Simulation summary

- Ti4NbCN4 in I4/mmm: r2SCAN meta-GGA elastic shear modulus 200 GPa, Young's modulus (Y) 490 GPa
- BiSe$_2$Si in R-3m, #166: r2SCAN+rVV10 elastic shear modulus 14 GPa, Young's modulus (Y) 39 GPa
- Cu$_3$In$_6$SiTe$_{13}$Tl in R3, #146: r2SCAN+rVV10 elastic shear modulus 14 GPa, Young's modulus (Y) 36 GPa
- Mg$_4$NiO$_5$ in R-3m, #166: r2SCAN+U elastic shear modulus 129 GPa, Young's modulus (Y) 310 GPa
- NTi$_3$Tl in Pm-3m, #221: DFT-LDA elastic shear modulus 61 GPa, Young's modulus (Y) 165 GPa
- Bi$_2$Cu$_3$La$_3$Sb$_2$ in I2$_1$3, #199: r2SCAN+rVV10 elastic shear modulus 50 GPa, Young's modulus (Y) 122 GPa
- O$_4$Sc$_3$ in Cmcm, #63: GGA-PBEsol elastic shear modulus 100 GPa, Young's modulus (Y) 255 GPa
- Nb$_2$Ti in P-3m1, #164: r2SCAN+rVV10 elastic shear modulus 12 GPa, Young's modulus (Y) 34 GPa
- SrPbCu4O4 in P-1: r2SCAN+U elastic shear modulus 14 GPa, Young's modulus (Y) 39 GPa
- AgGe$_2$SbTe$_4$ in R-3m, #166: r2SCAN meta-GGA elastic shear modulus 13 GPa, Young's modulus (Y) 35 GPa
- brannerite-type magnesium metavanadate: r2SCAN meta-GGA elastic shear modulus 39 GPa, Young's modulus (Y) 96 GPa
- Li2HgSiSe4 in Pmn21: r2SCAN+rVV10 elastic shear modulus 15 GPa, Young's modulus (Y) 39 GPa
- ditellurium pentoxide in C2/c, #15: r2SCAN+rVV10 elastic shear modulus 48 GPa, Young's modulus (Y) 116 GPa
- AgCs$_2$In$_3$Te$_6$ in C2/c, #15: r2SCAN meta-GGA elastic shear modulus 8 GPa, Young's modulus (Y) 21 GPa
- Ca4Gd4Ti4Ta3NbO28 in P2/m: r2SCAN meta-GGA elastic shear modulus 106 GPa, Young's modulus (Y) 265 GPa
- MgN$_3$Nb$_2$ in P-31m, #162: r2SCAN meta-GGA elastic shear modulus 177 GPa, Young's modulus (Y) 434 GPa
- Mn$_3$O$_6$Sc in P1, #1: r2SCAN meta-GGA elastic shear modulus 82 GPa, Young's modulus (Y) 214 GPa
- CsCuF$_3$ in I4/mcm, #140: r2SCAN+U elastic shear modulus 20 GPa, Young's modulus (Y) 51 GPa
- Hf$_7$O$_{16}$Ti in F-43m, #216: GGA-PBEsol elastic shear modulus 59 GPa, Young's modulus (Y) 162 GPa
- BaCaN$_3$Ta in Cc, #9: r2SCAN meta-GGA elastic shear modulus 31 GPa, Young's modulus (Y) 83 GPa
- C$_2$Lu$_3$ in P-3m1, #164: r2SCAN+D4 elastic shear modulus 53 GPa, Young's modulus (Y) 128 GPa
- As$_2$Hf$_2$Si$_2$Zn in P-4m2, #115: GGA-PBEsol elastic shear modulus 71 GPa, Young's modulus (Y) 178 GPa
- Ta2Fe4ZnSi in P4/mmm: r2SCAN+rVV10 elastic shear modulus 154 GPa, Young's modulus (Y) 385 GPa
- CoFe$_2$S$_4$ in Imma, #74: r2SCAN meta-GGA elastic shear modulus 39 GPa, Young's modulus (Y) 101 GPa
- Sn2AsSe in R-3m: GGA-PBEsol elastic shear modulus 19 GPa, Young's modulus (Y) 51 GPa
- MoN$_5$NbSi$_2$ in P3m1, #156: r2SCAN meta-GGA elastic shear modulus 65 GPa, Young's modulus (Y) 163 GPa
- AlBCaS$_4$ in Ama2, #40: r2SCAN meta-GGA elastic shear modulus 30 GPa, Young's modulus (Y) 74 GPa
- Mn2Fe3Co3 in Pmmm: r2SCAN meta-GGA elastic shear modulus 85 GPa, Young's modulus (Y) 217 GPa
- Ga$_2$LuPt$_2$ in P-3m1, #164: r2SCAN meta-GGA elastic shear modulus 33 GPa, Young's modulus (Y) 92 GPa
- CaHf$_2$LuN$_4$ in P2/m, #10: r2SCAN meta-GGA elastic shear modulus 164 GPa, Young's modulus (Y) 391 GPa
- Tc5Si3 in Pbam: r2SCAN meta-GGA elastic shear modulus 62 GPa, Young's modulus (Y) 172 GPa
- Al$_2$HfTi$_3$W$_2$ in Pn-3m, #224: GGA-PBEsol elastic shear modulus 59 GPa, Young's modulus (Y) 158 GPa